Simulation summary

[PBE0-D3(BJ)//ωB97X-D3(BJ)] gas-phase dissociative electron attachment e⁻ + BiPh3 → BiPh2⁻ + Ph (remark: not checked against measurements): 0 K thermochemical limit for the reaction = 1.16 eV
[PBEsol + Boltzmann transport] η2-AlCu (remark: the same calculation in r2SCAN missed its lab check): phonon-limited electrical resistivity along the a axis at 373 K, ρ_xx = 7.40 μΩ·cm, intrinsic (phonon) resistivity ρ_yy along b at 373 K = 5.11 μΩ·cm, intrinsic (phonon) electrical resistivity ρ_zz at 373 K = 6.23 μΩ·cm, phonon-limited resistivity at 373 K, xz component = 0.870 μΩ·cm, direction-averaged phonon-limited resistivity at 373 K = 6.04 μΩ·cm
[r²SCAN] GaAs in F-43m, under a constant hydrostatic pressure of 4 GPa, in shear on (111) along [11-2], other stresses relaxed, stress and strain counted from the hydrostatic state: relative volume change at 1.4% shear strain = 0.0 %, relative volume change at 3.5% shear strain = 0.0 %, relative volume change at 7% shear strain = -0.1 %, relative volume change at 10.5% shear strain = -0.2 %, relative volume change at 14% shear strain = -0.4 %, relative volume change at 17.5% shear strain = -0.6 %
[r2SCAN with HSE06 band edges] wurtzite ZnO, gold substituting for zinc, at the chemical-potential limit giving the lowest formation energy, Δμ(Au) = 0 eV, Δμ(Zn) = -2.18 eV (elemental references) (remark: not checked against measurements): formation energy at the VBM for charge state +1 = 2.04 eV, formation energy at the VBM for charge state 0 = 2.87 eV, formation energy at the VBM for charge state -1 = 4.52 eV, formation energy for E_F in the middle of the band gap = 2.87 eV